Calculated properties

We ran LAK on r2SCAN geometries on an In atom (bonded to 6 O; 3.74 Å from the defect) at an O vacancy (charge +2; the missing O was bonded to 4 In; nearest metals In at 2.1 Å, In at 2.3 Å, In at 2.6 Å, In at 2.7 Å and In at 3.3 Å) in non-crystalline In2O3 (remark: such values missed their lab check, which had only other elements; a learned potential made the glass) and found that its ¹¹⁵In NQCC (C_Q) is 171 MHz.
When the aqueous cleavage of the Zr-N bond of Zr(OH)3-NHZr(OH)3 (a cluster model of the oxidised surface of a nitride of Zr) by HCl (3 further explicit waters, etchant at 1 mol/L, its parts already together, a path on which the metal first binds the new group) is calculated with ωB97M-V/C-PCM//B3LYP-D4 (remark: this method missed its lab check; the change with temperature is unreliable; the metal has fewer neighbors than in many solids, so may react far more easily than its film; the metal may hold too few waters; ωB97M-V's barriers on metals are below measured ones; forms with a further bridge, which can be much lower, were left out), the decadic logarithm of the Eyring–Polanyi rate per bond in s⁻¹ at 80 °C with the pre-formed etchant complex at 1 mol dm⁻³ is 4.6.
When a pair made of a substitutional Ga impurity and a substitutional Al impurity in diamond cubic Si (μ_tot(q = -1) = 1 μB, μ_tot(q = -2) = 0 μB) is calculated with DD-r2SCAN (remark: the pair isn't bound at some charges; such values missed their lab check), the Franck-Condon photoionization energy for electron release from charge -2 is 0.40 eV and the vertical transition energy for radiative hole capture, initial charge state -2 is 0.75 eV.
We ran DFT (r2SCAN) on AlAs (F-43m) at a substitutional O doping level of 6.8×10²⁰ cm⁻³ (As-site dopant fraction x = 3.12%) (neutral dopants in a periodic supercell, lattice constants fixed at the undoped r2SCAN values, 3m site symmetry, without SOC) (remark: not checked against measurements) and found that its total moment μ_tot per dopant is 1 Bohr magnetons, its atom-resolved magnetic moment M(O) is 0.05 Bohr magnetons and its magnetic moment on the nearest neighbors of O is 0.17 Bohr magnetons.
When the reaction AlH2* + F* → Al vacancy + AlH2F(g) at a top Al atom (originally bonded to 6 F) on α-AlF3(01-12) at its sixfold-coordinated site (simulation cell with a 1.92 nm² cross-section parallel to the surface) is calculated with rev-vdW-DF2//r2SCAN+rVV10 (remark: not checked against measurements), the energy to desorb the etch product is 4.15 eV.
When atomic N on the W(100) surface (1.2 N atoms/nm², most stable site) is calculated with rev-vdW-DF2, the frequency ν of the softest of the three localized N modes with the host held fixed is 384 cm-1, the middle of three vibrational eigenfrequencies with only the N atom free to move is 392 cm-1 and the frequency ν of the stiffest of the three localized N modes with the host held fixed is 507 cm-1.
We ran HISS on interstitial H near the interface of SiO2 on relaxed Si0.25Ge0.75(001) (1.2 Å deep in the amorphous SiO2 measured from interface #2, number of bonds: 1 to Ge for charge +1 e, 1 to Si for charge -1 e) (remark: one site in one model; shallow levels aren't counted; its rebonding leaves an atom further out short of a bond; its depth differs with its charge) and found that its lowest-energy charge state with the Fermi level at the Si0.25Ge0.75 valence band edge is 1 e and its q (EF at Si0.25Ge0.75 CBM) is -1 e.
When intact adsorbed W(NtBu)2(NMe2)2 on bare, unpassivated NiSi(010) (space group No. 62, Pnma setting, b shortest) (surface coverage 0.44 nm⁻²) is calculated with r2SCAN on r2SCAN+rVV10 geometries (remark: the thin slab distorts; the surface is metastable, as it has a lower form; partly dissociated, with a bond stretched by over 18%), the work function (WF) of the surface with the adsorbed species is 3.59 eV.
When Cr in solid solution in hexagonal MoP (P-6m2, hexagonal) (chemical potentials bounded by the elemental phases or spontaneous vacancy formation, competing compounds not considered) is calculated with optB86b-vdW on r2SCAN geometries (remark: the same calculation in r2SCAN missed its lab check), the equilibrium activation energy for diffusion by the Mo vacancy mechanism, relative to its most stable site (Mo-rich limit) is 6.14 eV and the equilibrium Ea for Mo-vacancy-assisted diffusion from the ground-state site, P-rich is 4.77 eV.
When an O atom (neighbours In at 2.08 Å (which has 5 O), In at 2.22 Å (5 O), In at 2.25 Å (5 O), In at 2.36 Å (6 O)) in non-crystalline In–Ga–Zn oxide with [In]:[Ga]:[Zn] = 10:1:1 (defect-free quenched configuration #5) is calculated with DFT (r2SCAN) (remark: not checked against measurements; a learned potential made the glass), the O 1s XPS binding energy shift (initial-state approximation) referenced to the mean of all O sites in the defect-free film is 0.32 eV.
We ran DFT (r2SCAN) on Ge migration by the vacancy mechanism in NbN (P-6m2) (on Nb's site, paired with a vacancy of Nb, rich limits set by the pure elements or spontaneous vacancies, ignoring other compounds) (remark: this method missed its lab check; diffusion in real samples may be far faster) and found that its Q with thermal equilibrium vacancies (Nb-rich limit) is 5.75 eV and its Q with thermal equilibrium vacancies (N-rich limit) is 3.09 eV.
We ran RPBE on rescaled r2SCAN geometries on F in an interstitial position in hexagonal Ti2AlC (P63/mmc, hexagonal) (most favorable position, F surrounded by 3 Al and 2 Ti atoms, with respect to F in gaseous F2) (remark: not checked against measurements) and found that its heat of solution without zero-point correction is -2.58 eV and its E_sol incl. r2SCAN ZPE is -2.57 eV.